{"formula": "the gas-phase reaction Bi(OEt)3 → Bi(OEt)2 + OEt", "xc": "a collision-limit estimate on CCSD(T)//PBE0-D3(BJ)", "remark": "not checked against measurements", "upper bound on log10(k∞/s⁻¹) at 200 °C": -11.2, "upper bound on log10(k∞/s⁻¹) at 300 °C": -5.8, "upper bound on log10(k∞/s⁻¹) at 400 °C": -2.0}